Calculations on the model's 3 Si atoms bonded to three Si and one O in the Si in a stack of SiO2 on Si(001) under 1.5% biaxial tension with PBEsol on HSE06 geometries (remark: atoms' shifts narrowly missed their lab check; one small model of the interface; the frozen core made Si's shifts 12% too large in test molecules) yield a mean initial-state Si 2p binding-energy shift (relative to the mean line inside the Si) of 0.34 eV, a lowest initial-state Si 2p binding-energy shift (relative to the mean line inside the Si) of 0.07 eV and a highest initial-state Si 2p binding-energy shift (relative to the mean line inside the Si) of 0.63 eV.